[r2SCAN molecular dynamics] (100) face of Si0.5Ge0.5, 2×1 reconstructed and covered with one hydrogen per dimer atom, after gaining 3.3 HCl units per square nanometer, recoil ejection of GeHSiCl3 from the surface, 9.963 eV recoil along the outward surface normal applied to GeHSiCl3 as a unit, 1 Ge-Ge and 1 Ge-Si surface bonds, Ge 3.46 Å beneath the topmost atom, 1.22 nm² supercell, T = 0 K, single MD trajectory: Δz(GeHSiCl3, t = 18.39 fs) = 0.550 Å, Δz(GeHSiCl3, t = 35.99 fs) = 1.04 Å, Δz(GeHSiCl3, t = 55.79 fs) = 1.54 Å, Δz(GeHSiCl3, t = 90.99 fs) = 2.01 Å, Δz(GeHSiCl3, t = 126.19 fs) = 2.51 Å, Δz(GeHSiCl3, t = 137.19 fs) = 3.07 Å